Simulation summary

According to r²SCAN+U, FeGa2VO6 in C2/c (remark: has imaginary modes; without LO-TO splitting) has a highest zone-center phonon of 773 cm⁻¹.